First-principles data

[transition-state theory on rev-vdW-DF2//r2SCAN+rVV10 (no better than guessing on published processes)] bare Ru(0001) versus amorphous SiO2 with 4.1 OH per nm², initial uptake of pentakis(dimethylamido)tantalum after the inhibitor aniline (100 Pa; a full layer wherever it stays), precursor at 10 Pa (remark: this method missed its lab check on sticking probabilities; first steps on ideal surfaces, not a film's selectivity; one patch of a glass that a learned potential made; the slab has a lower form; this approach missed its lab check on selectivity; uptake on Ru(0001) may be too high): log10 uptake rate on Ru(0001) minus log10 uptake rate on SiO2 at 150 °C = -6.9, log10 uptake rate on Ru(0001) minus log10 uptake rate on SiO2 at 250 °C = -7.5, log10 uptake rate on Ru(0001) minus log10 uptake rate on SiO2 at 350 °C = -7.9